Computed values

Task: estimate the r2SCAN+rVV10 result for SiH2Cl2 adsorbed on bare rutile GeO2(110) (coverage 0.93 per nm², intact) (remark: at best metastable, as a reacted form is lower in r2SCAN+rVV10).
Answer: shortest Cl-Ge bond length between adsorbate and surface 2.91 Å, largest Si-Cl bond length change upon adsorption 0.022 Å and largest Si-H bond length change upon adsorption -0.011 Å